Q: What does HSE06 on r2SCAN geometries give for a Ga atom (bonded to 4 O; to 5 O without the defect; 2.51 Å from the defect) at an O vacancy (charge 0; the missing O was bonded to 3 In and 1 Ga; nearest metals In at 1.5 Å, In at 2.1 Å, Ga at 2.5 Å, In at 2.8 Å and Ga at 3.5 Å) in amorphous InGaZnO4 (remark: such values missed their lab check; a learned potential made the glass)?
A: The ⁷¹Ga C_Q is 10.1 MHz.

Task: estimate the a collision-limit estimate on ωB97M-V//PBE0-D3(BJ) result for the gas-phase reaction SnH3(nPr) → SnH3 + nPr (remark: not checked against measurements).
Answer: log10 k∞ (s⁻¹), upper bound, 200 °C -11.0, log10 k∞ (s⁻¹), upper bound, 300 °C -5.7 and log10 k∞ (s⁻¹), upper bound, 400 °C -2.1

Task: estimate the PBE0-D3(BJ) on r2SCAN+rVV10 geometries result for one Xe atom in hydrogenated amorphous silicon carbide (SiC:H) with 42% H (modelled as Si40C44H60) (at one cell's bottleneck, in a ring of 14 Si and 11 C atoms, centred 1.14 Å from the nearest atom of the undisturbed glass, closest contact Xe to H 2.35 Å) (remark: not checked against measurements; the glass is a bond-switching model).
Answer: overall permeation barrier along the optimal minimum-energy path (MEP) through the glass, referenced to the isolated gas species 3.96 eV and diffusion barrier (highest point on the lowest-barrier path through the glass, relative to the lowest-energy site) 3.09 eV

Q: What does ωB97M-V/C-PCM//B3LYP-D4 give for the aq. reaction producing SiH2(GeH3)(ONH2) + GeH4 from NH2OH + SiH2(GeH3)2 (undissociated species, c = 1 mol/L, pure H2O as implicit solvent only) (remark: checked against only a few measurements)?
A: The free energy of reaction ΔGr (T = 25 °C) is -52.2 kJ/mol.